Computed values

Calculations on a freestanding sheet of stannic sulfide (both in-plane lattice constants changed by +4.5%) with DFT-r2SCAN yield an ionization energy of 7.27 eV.
Calculations on LiCr3O8 (space group Pnnm) with r²SCAN+rVV10 (remark: not the ground state) yield a highest spin magnetic moment among all atomic sites of 2.300 Bohr magnetons.
With DFT-PBEsol, we obtain for ordered Ga0.8Al0.2P0.2As0.8 (space group R3m) (biaxial ε∥ = +2%, (0001) plane) a total energy per atom referenced to zero strain of 8.463 meV per atom and an average in-plane stress (tensile positive) of 3.061 GPa.
Calculations on Cd2MgPb (space group P6_3/mmc) with DFT-PBE yield a calculated bandgap of 0.00 eV.
With DFT (LDA), we obtain for CaPd2As2 (space group I4/mmm) (biaxial ε∥ = -4.5%, (001) plane) a lowest zone-centre optic mode frequency (negative when imaginary) of 64.48 cm⁻¹.
With DFT-PBEsol, we obtain for Ru4Ir3 (space group R-3m) a density of electronic states g(E) within roughly 0.2 eV on either side of the Fermi level of 0.914 states/eV per atom.
With PET-MAD-S 1.6 (machine-learned potential), we obtain for W4MoN5 (space group P-6m2) (+1.6% biaxial strain in the (0001) plane) a total energy per atom referenced to zero strain of 7.992 meV per atom and an average in-plane stress (tensile positive) of 7.648 GPa.
Calculations on gallium monosulfide (space group P6_3/mmc) (relaxed from the NiAs structure type) with DFT-r2SCAN (remark: doubtful: it includes the strain energy of another functional's geometry) yield an energy relative to the P63/mmc phase of 359.1 meV per atom.
With DFT-PBEsol, we obtain for ordered Hf0.25Zr0.5Ti0.25Si2 (space group Cm) an E_form of -0.70 eV atom⁻¹.
Calculations on AgLiClBr (space group P3m1) with DFT-PBE yield an electron effective mass of 0.35 m_0.
Calculations on ordered Sc0.4In0.4Ga0.2N (space group R3m) (+3% [0001] uniaxial strain, lateral dimensions fixed) with DFT-r2SCAN yield an electron effective mass of 0.38 m_0.
Calculations on ScN (space group P63/mmc) (started as NiAs type) with DFT-PBEsol yield a Debye temperature derived from elastic moduli of 806.4 K. Experiment gives ScN (Fm-3m) a Debye temperature of 721 K.